DFT results

orthorhombic Hf5NbPd4Al6 (space group Amm2, no. 38)
functional: mBEEF
remark: doubtful: it includes the strain energy of another functional's geometry
ΔH_mix relative to Hf3Pd2Al3 (P-62m) and Nb3Pd2Al3 (P-62m): 2.763 meV per atom